DFT results

Q: What does r2SCAN+rVV10 give for the band of the umbrella of CH3 bonded to Ga (2 modes per cell) at the reacting site before the step O-GaMe2* + H2O → O-GaMe(OH)* + CH4 (earlier: GaMe3 binds at O-H and loses Me as CH4) on amorphous InGaZnO₄ with 6.9 OH/nm² (cell area 1.2 nm²) (remark: such values missed their lab check in r2SCAN+rVV10; one small patch, and a learned potential made the glass)?
A: The harmonic wavenumber of the band's lowest mode is 1208 cm-1 and the harmonic wavenumber of the band's highest mode is 1222 cm-1.

Task: estimate the r2SCAN+rVV10 result for the band of the antisymmetric Mo-O stretch of O bonded to Hf and Mo (2 modes per cell) at the reacting site before the step O-H* + O-MoO2Cl* → (O)2MoO2* + HCl (earlier: MoO2Cl2 binds at O-H and loses Cl as HCl) on hydroxylated (1̄11) face of monoclinic-phase HfO₂ with singly coordinated OH at 2.3 nm⁻² and bridging OH at 2.3 nm⁻² (cell area 1.3 nm²) (remark: such values missed their lab check in r2SCAN+rVV10; other bonds also changed, which the equation doesn't show).
Answer: harmonic wavenumber of the band's lowest mode 811 cm-1, harmonic wavenumber of the band's highest mode 832 cm-1 and harmonic wavenumber (as seen by a field normal to the surface) 832 cm-1

Q: What does r2SCAN+rVV10 give for the band of the bend of OH bonded to Si (mixed with the Si-O stretch of OH bonded to Si; motion of the slab's own bonds; the lower in wavenumber of 2 such; 5 modes per cell) at the reacting site before the step O-H* + HfCl4 → O-HfCl3* + HCl on amorphous SiO₂ with 4.1 OH/nm² (cell area 1.5 nm²) (remark: such values missed their lab check in r2SCAN+rVV10; one small patch, and a learned potential made the glass)?
A: The harmonic wavenumber of the band's lowest mode is 846 cm-1, the harmonic wavenumber of the band's highest mode is 928 cm-1, the harmonic wavenumber (as seen by a field normal to the surface) is 873 cm-1 and the harmonic wavenumber (as seen by a field parallel to the surface) is 887 cm-1.

Task: estimate the r2SCAN+rVV10 result for the band of the C-C stretch of CH bonded to two C, Pt and Ru (mixed with the bend of CH bonded to two C, Pt and Ru; the lower in wavenumber of 2 such; 2 modes per cell) at the reacting site after the step Pt(MeCp)Me3 → C9H15Pt* + H* (Pt(MeCp)Me3 dissociates at a C-H bond of the ring's methyl) on bare Ru(0001) (1.0 nm² cell) (remark: such values missed their lab check in r2SCAN+rVV10; the product may have lower forms).
Answer: harmonic wavenumber of the band's lowest mode 942 cm-1 and harmonic wavenumber of the band's highest mode 955 cm-1

Task: estimate the r2SCAN+rVV10 result for the band of the Si-O stretch of OH bonded to Mo and Si (2 modes per cell) at the reacting site after the step O-H* + MoO2Cl2 → O-MoO2Cl* + HCl on OH-functionalized 4H-SiC(0001) with one group per top-layer Si atom (cell area 1.0 nm²) (remark: an idealized termination; the product may have lower forms).
Answer: harmonic wavenumber of the band's lowest mode 787 cm-1, harmonic wavenumber of the band's highest mode 813 cm-1, harmonic wavenumber (as seen by a field normal to the surface) 812 cm-1 and harmonic wavenumber (as seen by a field parallel to the surface) 791 cm-1

Q: What does r2SCAN+rVV10 give for the band of the C-C stretch of CH bonded to two C (mixed with the bend of CH bonded to two C and Co; the highest in wavenumber of 4 such; 2 modes per cell) at the reacting site after the step aniline → NHPh* + H* (aniline dissociates at a bond to H) on clean (0001) surface of cobalt (cell area 0.8 nm²) (remark: such values missed their lab check in r2SCAN+rVV10; the product may have lower forms)?
A: The harmonic wavenumber of the band's lowest mode is 1439 cm-1 and the harmonic wavenumber of the band's highest mode is 1457 cm-1.

Task: estimate the r2SCAN+rVV10 result for the band of the Al-N stretch of NH2 bonded to Al (2 modes per cell) at the reacting site after the step N-H* + Hf(NMe2)4 → N-Hf(NMe2)3* + HNMe2 on (101̄0) surface of AlN with one NH₂ group bonded to each outermost aluminum and one hydrogen atom to each outermost nitrogen (cell area 0.9 nm²) (remark: noisy force constants; the product may have lower forms).
Answer: harmonic wavenumber of the band's lowest mode 718 cm-1 and harmonic wavenumber of the band's highest mode 743 cm-1

Q: What does r2SCAN+rVV10 give for the band of the symmetric C-H stretch of CH3 bonded to Si (2 modes per cell) at the reacting site after the step SiMe3Cl → SiMe3* + Cl* on bare (0001) surface of α-Al₂O₃ (cell area 1.4 nm²) (remark: such values missed their lab check in r2SCAN+rVV10; other bonds also changed, which the equation doesn't show; the product may have lower forms)?
A: The harmonic wavenumber of the band's lowest mode is 3001 cm-1 and the harmonic wavenumber of the band's highest mode is 3019 cm-1.

Q: What does r2SCAN+rVV10 give for the band of the symmetric stretch of H bonded to Mo and Si (mixed with the antisymmetric stretch of H bonded to Mo and Si; 4 modes per cell) at the reacting site after the step Si2H6 → SiH3* + SiH3* on clean (110) surface of molybdenum (cell area 1.1 nm²) (remark: such values missed their lab check in r2SCAN+rVV10; the product may have lower forms)?
A: The harmonic wavenumber of the band's lowest mode is 1509 cm-1 and the harmonic wavenumber of the band's highest mode is 1515 cm-1.

Task: estimate the r2SCAN+rVV10 result for the band of the rock of NH2 bonded to Ga (2 modes per cell) at the reacting site before the step N-H* + SiMe3(NMe2) → N-SiMe3* + HNMe2 on (101̄0) surface of GaN with one NH₂ group bonded to each outermost gallium and one hydrogen atom to each outermost nitrogen (cell area 1.0 nm²).
Answer: harmonic wavenumber of the band's lowest mode 849 cm-1 and harmonic wavenumber of the band's highest mode 857 cm-1

Q: What does r2SCAN+rVV10 give for the band of the rock of NH2 bonded to Si (the higher in wavenumber of 2 such; 3 modes per cell) at the reacting site after the step N-H* + HfI4 → N-HfI3* + HI on β-Si3N4(0001) with 6.0 NH2 and 6.0 NH per nm² (1.5 nm² cell) (remark: such values missed their lab check in r2SCAN+rVV10; the product may have lower forms)?
A: The harmonic wavenumber of the band's lowest mode is 883 cm-1 and the harmonic wavenumber of the band's highest mode is 896 cm-1.

Task: estimate the r2SCAN+rVV10 result for the band of the umbrella of SiH3 bonded to Si (2 modes per cell) at the reacting site after the step Si2H6(g) → SiH3* + SiH3* (at two neighbouring top atoms (bare Si and bare Si)) on otherwise H-terminated Si(111) (cell area 1.2 nm²) (remark: the product may have lower forms).
Answer: harmonic wavenumber of the band's lowest mode 848 cm-1 and harmonic wavenumber of the band's highest mode 870 cm-1

Task: estimate the r2SCAN+rVV10 result for the band of the symmetric Ti-O stretch of O bonded to three Ti (the lower in wavenumber of 2 such; 11 modes per cell) on TiN(111), with a full layer of O in the places of the next N (cell area 0.9 nm²) (remark: such values missed their lab check in r2SCAN+rVV10; an idealized termination).
Answer: harmonic wavenumber of the band's lowest mode 526 cm-1 and harmonic wavenumber of the band's highest mode 560 cm-1